Computed values

Compound; Symmetry; Method; Volume [Å³ per atom]
TmPt₉Bi₂; P3̄m1; r2SCAN meta-GGA; 17.4
CdBe₃S₄; I4̄2m; r²SCAN+rVV10; 16.6
Bi₄Ti₉O₁₈; P1̄; DFT (PBEsol); 15.9
Al₃₂AsP₃₁; P4̄3m; r2SCAN meta-GGA; 20.6
Os₂Nb₄N₃; R3m; DFT-LDA; 12.0
TaNbIr₅Zn₂; C2/m; r2SCAN meta-GGA; 14.8
MgZr16CdC8Te6; Pm; r2SCAN meta-GGA; 18.3
NiS₂O₇; P2₁/c; r²SCAN+U; 14.2